First-principles data

Formula & Symmetry & Case & Method & Volume [Å³ per atom] \\
\hline
Sb6S3Se2Te4 & Cm, monoclinic & at 4.5 GPa & PET-OMat-S+D3(BJ) (machine-learned potential) & 25.6 \\
La2S2Te & Immm, orthorhombic & - & PBEsol & 34.8 \\
MnPd2PtO6 & Cmmm, orthorhombic & -0.75% biaxial strain in the (001) plane & MACE-MPA-0 (machine-learned potential) & 11.6 \\
CsMgZnBO3Br2 & R3 & - & PBE0 & 25.4 \\